DFT results

[rev-vdW-DF2] α-cristobalite SiO2(101) with 4.9 single silanols per nm², band of the skeletal bend at Al bonded to C and three O (mixed with the rock of CH3 bonded to C; one mode per cell) at the reacting site after the step O-SiMe3* + [AlMe2(OiPr)]2 → O-Al2Me3(OiPr)2* + SiMe4 (earlier: SiMe3(NMe2) binds at O-H and loses NMe2 as HNMe2), 1.6 nm² cell (remark: not checked against measurements; the product may have lower forms; less sure, as it couples to atoms that were held): infrared intensity (per cell, field normal to the surface) = 0.0 km/mol